cassiterite (tin(IV) oxide), biaxially strained by +2.4% in the (110) plane | SevenNet-l3i5 (machine-learned potential) (remark: without LO-TO splitting) | highest-frequency Γ mode without LO–TO splitting: 692 cm⁻¹ [measured: unstrained SnO2 (rutile, P42/mnm): highest zone-centre phonon = 776 cm⁻¹ (single crystal, B2g, Raman)]
Pd2AuHg (space group Fm-3m) | SevenNet-l3i5 (machine-learned potential) (remark: without LO-TO splitting) | highest-frequency Γ mode without LO–TO splitting: 143 cm⁻¹
ordered Mg$_{0.5}$Zn$_{0.5}$Al$_{2}$O$_{4}$ (space group #216) | SevenNet-0+D3(BJ) (machine-learned potential) (remark: without LO-TO splitting) | highest-frequency Γ mode without LO–TO splitting: 748 cm⁻¹
ScSbSe$_{2}$Te, freestanding sheet, both in-plane lattice constants changed by +1% | MACE-MPA-0 (machine-learned potential) (remark: without LO-TO splitting) | highest-frequency Γ mode without LO–TO splitting: 263 cm⁻¹
PbGeSi4N8 (space group F-43m) | PBEsol (remark: without LO-TO splitting) | highest-frequency Γ mode without LO–TO splitting: 972 cm⁻¹
cerium monosulfide (space group #225) | SevenNet-l3i5 (machine-learned potential) (remark: without LO-TO splitting) | highest-frequency Γ mode without LO–TO splitting: 241 cm⁻¹
indium(II) sulfide, freestanding sheet, uniaxially strained in-plane by +0.75%, normal to a shortest lattice vector | PBE (remark: without LO-TO splitting) | highest-frequency Γ mode without LO–TO splitting: 277 cm⁻¹
ordered Si$_{0.5}$Ge$_{0.5}$O$_{2}$ (space group #109), uniaxial strain ∥ [001]: +2%, transverse dimensions constant | PET-MAD-S 1.6 (machine-learned potential) (remark: without LO-TO splitting) | highest-frequency Γ mode without LO–TO splitting: 877 cm⁻¹
ordered In$_{0.5}$Ga$_{0.25}$Al$_{0.25}$N (space group #4) | GFN1-xTB (tight binding) (remark: without LO-TO splitting) | highest-frequency Γ mode without LO–TO splitting: 492 cm⁻¹
KYZr$_{2}$O$_{6}$ (space group #38) | PBE (remark: without LO-TO splitting) | highest-frequency Γ mode without LO–TO splitting: 741 cm⁻¹
Hf$_{2}$ZrSnO$_{8}$ (space group #25) | MACE-MPA-0 (machine-learned potential) (remark: without LO-TO splitting) | highest-frequency Γ mode without LO–TO splitting: 658 cm⁻¹
ordered Cd$_{0.75}$Hg$_{0.25}$S$_{0.5}$Se$_{0.5}$ (space group #25) | MACE-MPA-0 (machine-learned potential) (remark: without LO-TO splitting) | highest-frequency Γ mode without LO–TO splitting: 251 cm⁻¹
CsBaClBr$_{2}$ (space group #123) | MACE-MPA-0+D3(BJ) (machine-learned potential) (remark: without LO-TO splitting) | highest-frequency Γ mode without LO–TO splitting: 215 cm⁻¹
ZnHfO3 (space group R3c) | PET-MAD-S 1.6 (machine-learned potential) (remark: without LO-TO splitting) | highest-frequency Γ mode without LO–TO splitting: 766 cm⁻¹
MnVP$_{2}$ (space group #164) | MACE-MPA-0 (machine-learned potential) (remark: without LO-TO splitting) | highest-frequency Γ mode without LO–TO splitting: 393 cm⁻¹
MgPtTiO$_{4}$ (space group #74) | MACE-MPA-0 (machine-learned potential) (remark: without LO-TO splitting) | highest-frequency Γ mode without LO–TO splitting: 554 cm⁻¹